First-principles data

Compound  Space group  Functional  Remark  Energy of mixing from Nb2MoPt and Nb2WPt in the Fm-3m structure [meV/atom]
Nb6Mo2WPt3  Immm  PET-OMat-S (machine-learned potential)  doubtful: the cell and its end members may not have kept one structure  -0.856